Computed values

| crystal | space group | case | functional | remark | result |
|---|---|---|---|---|---|
| Zn3Cd2Se3Te2 | R3m, rhombohedral | at 1.5 GPa | GW (G₀W₀@r²SCAN) | - | calculated band gap E_g 1.0 eV |
| MoCrCN | P3m1, trigonal | +1% equibiaxial strain in (0001) | PBEsol | - | length of lattice vector a 2.810 Å; length of lattice vector c 5.375 Å; density 7.862 g/cc; average nearest-neighbor distance ⟨d_NN⟩ 2.075 Å; shortest bond length from N to its first coordination sphere 2.057 Å; maximum first-shell bond length around nitrogen 2.162 Å |
| AgCuN2C2O2 | P-1, triclinic | P-1 atomic arrangement with 100% mixed pairs | LDA | doubtful: it includes the strain energy of another functional's geometry | ΔH_f 0.2 eV per atom |
| Ni3Pd3Co | R3m, rhombohedral | - | SevenNet-0 (machine-learned potential) | without LO-TO splitting | highest phonon wavenumber at q = 0 (without LO–TO splitting) 301 1/cm |
| L12 Co3Ti | - | +1.5% strain along [111], no Poisson relaxation | PBEsol | doubtful | magnetization M 0.7 μB/atom |
| GaAu6Ag2Sb | C2, monoclinic | - | AM05 | - | density of states within about 0.2 eV of the Fermi energy 0.279 states/eV per atom |
| CoFe2 | P-3m1, trigonal | -2.4% equibiaxial strain in (0001) | PBEsol+SOC | - | density of states within about 0.2 eV of the Fermi energy 0.814 states/eV per atom; largest on-site spin moment 2.450 μB; largest orbital moment magnitude on any atom 0.079 μB |
| AlNiHf | P-62m, hexagonal | uniaxial strain ε = -1.2% along [1-100] | r2SCAN | - | volume per atom 15 Å³/atom |
| Ru2MnMg | R-3m, rhombohedral | -1.5% equibiaxial strain in (0001) | HSE06 | - | density of states within about 0.4 eV of the Fermi energy 0.619 states/eV per atom; near-E_F spin polarization -25.64 %; largest on-site spin moment 3.716 μB |
| CoRhMo2 | P4/mmm, tetragonal | - | vdW-DF-cx | - | density of states within about 0.2 eV of the Fermi energy 0.574 states/eV per atom; average Fermi velocity 5.807 10⁵ m/s |
| NiK2Cl5 | I4mm, tetragonal | - | HSE06 | - | volume per atom 29 Å³/atom |
| YAsO4 (yttrium arsenate) | P2_1/c, monoclinic | - | rSCAN | - | calculated band gap E_g 2.8 eV |